Computed values

Calculations on the point defect Mo$_{\mathrm{Ti}}$ in N$_{2}$SiTi (R$\bar{3}$m, #166) (1 of 7 replaced) with optB88-vdW (remark: doubtful: it includes the strain energy of another functional's geometry) yield a ΔE$_{sub}$ of 2.40 eV.
With MACE-MPA-0 (machine-learned potential), we obtain for the point defect Sb$_{\mathrm{Sn}}$ (site 2 of 2) in ordered Mg$_{0.5}$Zn$_{0.5}$SnO$_{3}$ (R3, #146) (1 of 8 replaced) a ΔE$_{sub}$ of 0.80 eV.
Calculations on the point defect In$_{\mathrm{Ti}}$ in BaO$_{6}$SnSrTi (I$\bar{4}$, #82) (1 of 4 replaced) with PBEsol yield a ΔE$_{sub}$ of 7.04 eV.
Calculations on the point defect Pb$_{\mathrm{Ga}}$ (next to 2 P and 2 Sb) in AlGa$_{2}$P$_{2}$Sb (Imm2, #44) (-2.25% (001) epitaxial strain ({001} in tetragonal indexing), dopant fraction 1/10) with PBEsol yield a ΔE$_{sub}$ of 1.93 eV.